First-principles data

MACE-MPA-0 (machine-learned potential) predicts that EuZnSi (P63/mmc) has a formation energy from the elements of -0.50 eV atom⁻¹.
rVV10 gives a sheet of Te2Se a formation energy from the elements of 0.19 eV atom⁻¹.
GGA-PBEsol predicts that Co4Al4GaGe (P-3m1) (2 + 2 superlattice) has a formation energy from the elements of -0.42 eV atom⁻¹.
GGA-PBEsol predicts that Zr8TeSe2S (Cm) (1 + 1 superlattice) has a formation energy from the elements of -0.88 eV atom⁻¹.